First-principles data

Crystal, Symmetry, Case, Functional, Result
Cu6Hg3As4S12, R3, +3% uniaxial strain along [0001], DFT-PBEsol, total energy per atom referenced to zero strain 4.586 meV/atom; uniaxial stress (tension positive) 2.485 GPa
MgS2SeZn2, "P3m1, #156", "biaxial ε_∥ = -1.5%, (0001) plane", vdW-DF-C09, total energy per atom referenced to zero strain 3.606 meV/atom; mean in-plane stress (negative in compression) -1.885 GPa
MoTe2, -, "ultrathin sheet, uniaxial strain of +1.5% in the sheet plane, transverse to the shortest primitive vector, no Poisson relaxation", DFT-PBE, total energy per atom referenced to zero strain 2.190 meV/atom; uniaxial membrane stress (negative in compression) 1.306 N/m
Al4As4In3P3, "R3m, #160", "biaxial ε_∥ = +0.8%, (0001) plane", PET-OMAD-S+D3(BJ) (machine-learned potential), total energy per atom referenced to zero strain 1.331 meV/atom; mean in-plane stress (negative in compression) 1.133 GPa